First-principles data

Q: What does harmonic transition-state theory on optB88-vdW//rev-vdW-DF2 give for SiHCl3* → SiHCl2* + Cl* on TaSi2(10-12), Si-terminated, 7.9 CH3 nm⁻² precoverage (lateral cell area: 1.53 nm²) (remark: the same calculation in rev-vdW-DF2 missed its lab check on clean surfaces' barriers; the layer has a lower arrangement that the search missed; the barrier may be too high, as the path starts above the reactants' lowest state; the surface itself rearranges; the layer rearranges into a higher form than its reference, and a lower one may exist; the barrier may be too low, as DFT didn't follow the whole path)?
A: The log10 of the reactive sticking coefficient at 300 °C, neglecting site blocking by the layer is -14.5.

Task: estimate the r2SCAN+rVV10 result for the reaction N-Zr(C5H5)(NH2)2* + NH3 → N-Zr(NH2)3* + CpH (co-reactant's ligand exchange; following N-H* + ZrCp(NMe2)3 → N-Zr(C5H5)(NMe2)2* + HNMe2 and then N-Zr(C5H5)(NMe2)2* + NH3 → N-Zr(C5H5)(NH2)(NMe2)* + HNMe2 and then N-Zr(C5H5)(NH2)(NMe2)* + NH3 → N-Zr(C5H5)(NH2)2* + HNMe2; the grafted Zr is bonded to one NH of the surface) on (0001)-oriented beta-Si3N4 with surface concentrations of 6.0 NH2/nm2 and 6.0 NH/nm2 (lateral cell size 1.50 nm²) (remark: this method missed its lab check on barriers; a higher saddle may lie on the way).
Answer: energy barrier relative to the adsorbed reactants 2.08 eV, ΔE‡ relative to separated reactants 1.32 eV and transition-state energy relative to the adsorbed products 0.42 eV

Q: What does rev-vdW-DF2 give for CH4* ⟶ CH3* + H* on a 7.4 nm⁻² CH3-precovered, Si-terminated Mo3Si(110) surface (lateral cell area: 1.35 nm²) (remark: this method missed its lab check on clean surfaces' barriers; the layer rearranges into a lower form than its reference; the layer has a lower arrangement that the search missed; the barrier may be too high, as the path starts above the reactants' lowest state; the layer rearranges into a higher form than its reference, and a lower one may exist)?
A: The reverse barrier height, Eb,rev, from products at infinite separation on the surface is 0.50 eV.

Task: estimate the PBEsol on HSE06 geometries result for Ca at the Hf position in baddeleyite-type HfO2 (charge -1, spin 1/2, about C1 symmetry, nucleus: Hf with 7 O at 2.05 to 2.24 Å, 3.84 Å from the atom with the most spin) (remark: this charge is never the stable one).
Answer: net spin within the atom's Voronoi cell -0.001 electrons

Task: estimate the r2SCAN meta-GGA result for W at the Si position in zinc blende SiGe (chemically ordered alloy, most stable configuration at every charge state) (remark: the same atoms are lower as another defect; the spin is unsure; not checked against measurements).
Answer: V_rel (q = -1, EF = VBM) 6.2 Å3, relaxation volume at charge -1, Fermi level at the bottom of the conduction band 9.0 Å3, (dE_f/dε_∥)_min over orientations, (001) biaxial strain, tension positive, q = -1, EF = E_VBM -56 meV/%, maximum dE_f/dε over defect orientations for biaxial tensile strain in the (001) plane, q = -1, EF at the VBM -15 meV/%, strain derivative of the defect formation energy for uniaxial stress along [110] (tensile strain positive), charge state -1, EF at the VBM, minimum over defect orientations -27 meV/% and maximum strain derivative of the defect formation energy over orientations, uniaxial tension along [110], charge state -1, Fermi level at the VBM -7 meV/%

Task: estimate the one-shot HSE06 on r2SCAN+rVV10 orbitals and geometries result for a free-standing (11-20) La2O3 slab (hexagonal, P-3m1) comprising 8 cation layers (planes indexed using lattice constants 3.9, 3.9, 6.1 Å, after adsorption of 2 H2O on each face of the 41 Å² cell) (remark: not checked against measurements; sensitive to the arrangement of H).
Answer: Δ(E_vac − E_VBM) relative to the bare film (bulk VBM, mean of the two faces) 0.52 eV

Q: What does ωB97M-V//r2SCAN+rVV10 give for the reaction O-H* + AlMe2(OiPr) → O-AlMe(OiPr)* + CH4 (first ligand exchange) on hydroxylated monoclinic ZrO2(-111) with 2.3 terminal OH, 2.3 bridging OH and 2.3 H2O per nm² (lateral cell area of 1.33 nm²) (remark: r2SCAN+rVV10 missed its lab check on barriers)?
A: The apparent activation energy (TS relative to the separated reactants) is -1.84 eV and the barrier for the back reaction of the adsorbed products is 2.44 eV.

Q: What does HSE06 on r2SCAN+rVV10 geometries give for a bilayer of MoSiGeN4 (N-Ge-N-Mo-N-Si-N from the bottom) on WSi2N4 in AbBcBbA CaAbAaC stacking (stacking listed bottom to top, anions in uppercase, layers strained to a common in-plane lattice constant) (remark: not checked against measurements)?
A: The computed VBM–CBM gap is 1.3 eV.

Task: estimate the B2GP-PLYP-D3(BJ)//ωB97X-D3(BJ) result for the gas-phase dissociative ionization e⁻ + AlCl2(iPr-amd) → AlCl2 + iPr-amd⁺ (rearranged) + 2 e⁻ (iPr-amd: N,N'-diisopropylacetamidinato) (remark: not checked against measurements).
Answer: thermodynamic energy threshold E_thr at 0 K 10.97 eV

Task: estimate the LAK on r2SCAN geometries result for a Zn atom (with a share of the trapped electrons; neighbours O at 2.02, 2.06 and 2.10 Å; nearest metal Ga at 2.71 Å; 1.48 Å from the defect) at an O vacancy (charge 0; the missing O was bonded to 2 In, 1 Ga and 1 Zn; nearest metals Zn at 1.5 Å, Ga at 1.7 Å, In at 2.2 Å, In at 2.7 Å and In at 3.2 Å) in amorphous oxide with a metal composition of In:Ga:Zn = 3:2:1 (remark: such values missed their lab check; a learned potential made the glass).
Answer: nuclear quadrupole coupling constant C_Q of ⁶⁷Zn 11.6 MHz and EFG asymmetry parameter η 0.56

Q: What does r2SCAN molecular dynamics give for the recoil ejection of WO2 from the surface of O/W(110) at a coverage of 4.7 atoms/nm² (outward-normal kick to the whole WO2 group incl. shared ligands, 10 W-W and 4 O-W bonds to the surface, W 1.15 Å below the highest atom, 0.85 nm² cell, 0 K, single trajectory at 14.04 eV recoil, departing fragment = kicked atoms plus ligands still attached, minus any that broke away)?
A: The magnetic moment within the departing fragment's atomic spheres at 15.47 fs is 0.00 Bohr magnetons, the magnetic moment within the departing fragment's atomic spheres at 34.3 fs is 0.00 Bohr magnetons, the magnetic moment within the departing fragment's atomic spheres at 54.7 fs is 2.14 Bohr magnetons, the magnetic moment within the departing fragment's atomic spheres at 75.7 fs is 2.96 Bohr magnetons, the magnetic moment within the departing fragment's atomic spheres at 99.7 fs is 2.86 Bohr magnetons and the magnetic moment within the departing fragment's atomic spheres at 137.82 fs is 4.13 Bohr magnetons.

Task: estimate the RPBE//rev-vdW-DF2 result for RhCl(PF3)2* → Rh(PF3)2* + Cl* on Rh(211) precovered with 7.9 CH3/nm² (lateral cell area: 1.78 nm²) (remark: the barrier may be too high, as the path starts above the reactants' lowest state; the saddle has no imaginary mode on a rigid slab; the layer rearranges into a higher form than its reference, and a lower one may exist; the search may have missed a lower arrangement of the layer; the clean surface's value is doubtful).
Answer: transition-state energy relative to that on the clean surface, both referenced to the gas phase 5.37 eV